Calculated properties

Calculations on a gallium vacancy in tetragonal AgCd2GaSe4 in #121 (in the growth regime where the defect forms most readily) with r2SCAN+rVV10 with HSE06 band edges (remark: further charges may be stable) yield a formation energy with Fermi level at valence band top (charge +3) of 2.06 eV, a formation energy with Fermi level at valence band top (charge +2) of 1.93 eV, a formation energy with Fermi level at valence band top (charge +1) of 2.11 eV, a formation energy with Fermi level at valence band top (charge 0) of 2.23 eV, a formation energy with Fermi level at valence band top (charge -1) of 3.02 eV and a formation energy with Fermi level at valence band top (charge -2) of 3.97 eV.